DFT results

When ZrMgBa₂S₅ (Cmc2₁, no. 36) is calculated with HSE06 hybrid DFT, the electronic contribution to the dielectric constant is 5.37, the refractive index n is 2.32, the birefringence is 0.202, the reflectivity below the band gap is 0.158 and the electronic contribution to the polarizability is 32.2 Å³ per formula unit.
When IrAgF₅ (C2/c, no. 15) is calculated with r2SCAN and HSE06, the electronic contribution to the dielectric constant is 2.88, the ionic part of the relative permittivity is 2.08, the refractive index n is 1.70, the birefringence is 0.115, the reflectivity below the band gap is 0.067 and the electronic contribution to the polarizability is 10.1 Å³ per formula unit.
When CeKF₄ (Pnma, no. 62) is calculated with r2SCAN+U and HSE06, the electronic contribution to the dielectric constant is 2.30, the ionic part of the relative permittivity is 6.54, the refractive index n is 1.52, the birefringence is 0.044, the reflectivity below the band gap is 0.042 and the electronic contribution to the polarizability is 6.72 Å³ per formula unit.
When AlCu₂BiSe₄ (I4̄2m, no. 121) is calculated with HSE06 hybrid DFT, the electronic contribution to the dielectric constant is 8.55, the refractive index n is 2.92, the birefringence is 0.270, the reflectivity below the band gap is 0.240 and the electronic contribution to the polarizability is 33.0 Å³ per formula unit.
We ran HSE06 hybrid DFT on Ba2NiF6 (I4/mmm) and found that its electronic contribution to the dielectric constant is 2.48, its refractive index n is 1.58, its birefringence is 0.013, its reflectivity below the band gap is 0.050 and its electronic contribution to the polarizability is 10.6 Å³ per formula unit.
We ran HSE06 hybrid DFT on NaSbF6 (Fm-3m) and found that its electronic contribution to the dielectric constant is 1.69, its refractive index n is 1.30, its birefringence is 0.000, its reflectivity below the band gap is 0.017 and its electronic contribution to the polarizability is 6.38 Å³ per formula unit.
We ran r2SCAN meta-GGA on γ-Zn₃P₂O₈ and found that its electronic contribution to the dielectric constant is 2.82, its ionic part of the relative permittivity is 7.25, its refractive index n is 1.68, its birefringence is 0.046, its reflectivity below the band gap is 0.064 and its electronic contribution to the polarizability is 14.3 Å³ per formula unit.
We ran HSE06 hybrid DFT on K2ZnO2 (Ibam) and found that its electronic contribution to the dielectric constant is 2.91, its refractive index n is 1.70, its birefringence is 0.099, its reflectivity below the band gap is 0.068 and its electronic contribution to the polarizability is 7.74 Å³ per formula unit.